First-principles data

Cs2NaBiBr6 [Fm-3m, #225] / DFT-PBEsol / crystal density 4.414 g cm⁻³ / nearest-neighbor distance averaged over all atoms 3.070 Å / lattice parameter along the a axis 11.37 Å / average nearest-neighbor distance at the 6-coordinate Na site 2.857 Å
HgCd2Zn2S5 [R3m], +3% biaxial strain in the (0001) plane / DFT-PBE / hole effective mass (harmonic mean over directions) 0.282 m_e / ΔE vs. the undeformed cell 11.96 meV per atom / mean biaxial stress (tension positive) 2.766 GPa
HfTi3O8 [C2/m, #12] / DFT-PBEsol / lattice parameter along the a axis 9.269 Å / cell length b 6.028 Å / lattice parameter c 4.654 Å / crystal density 5.748 g cm⁻³ / nearest-neighbor distance averaged over all atoms 1.958 Å / β angle of the conventional unit cell 90.38 deg
V3GeO8 [C2, #5] / DFT-r2SCAN / highest spin moment of any atom 1.280 μ_B
ZrTe2 [P-3m1, #164] / DFT-PBEsol / density of states within about 0.2 eV of the Fermi energy 0.342 states/eV per atom / average vF 5.412 10⁵ m/s
InGa3Te4 [P3m1, #156], uniaxial strain ∥ [1-100]: +1.5%, transverse dimensions constant / rVV10 / ΔE vs. the undeformed cell 1.354 meV per atom / stress along the uniaxial loading direction (positive for tension) 0.868 GPa
Nb2CuAl [Pmmm, #47], biaxially strained by +1% in the (001) plane, cell otherwise fixed / DFT-PBEsol (remark: doubtful) / average vF 3.501 10⁵ m/s
Zr2WTiSe8, isolated sheet / DFT-PBEsol / lattice parameter along the a axis 7.062 Å / cell length b 12.25 Å / nearest-neighbor distance averaged over all atoms 2.572 Å / thickness d from the bottommost to the topmost atom 3.295 Å
Co3Cu2 [P3m1], -1% biaxial strain in the (0001) plane / DFT-PBE / cell volume per atom 11.1 Å^3/atom
Hf3ZrO8 [P-4m2, #115], -2% (100) biaxial strain / PET-MAD-S 1.6 (machine-learned potential) / ΔE vs. the undeformed cell 9.004 meV per atom / mean biaxial stress (tension positive) -6.779 GPa
BaAlGe [P-6m2], +2.25% biaxial strain in the (0001) plane, other dimensions held / PET-OMAD-S (machine-learned potential) / ΔE vs. the undeformed cell 10.74 meV per atom / mean biaxial stress (tension positive) 2.568 GPa
Mg2CdHg3O6 [R3, #146], +1% (0001) biaxial strain / r²SCAN+rVV10 / ΔE vs. the undeformed cell 0.955 meV per atom / mean biaxial stress (tension positive) 1.001 GPa